{"formula": "HfTiS₄", "sg": "Imma", "xc": "HSE06", "remark": "doubtful: it includes the strain energy of another functional's geometry", "energy of mixing from TiS2 and HfS2 in the Fd-3m structure [meV/atom]": 8.455}
{"formula": "HfTi3S8", "sg": "R-3m", "xc": "MACE-MPA-0 (machine-learned potential)", "remark": "doubtful: the cell and its end members may not have kept one structure", "energy of mixing from TiS2 and HfS2 in the Fd-3m structure [meV/atom]": 3.185}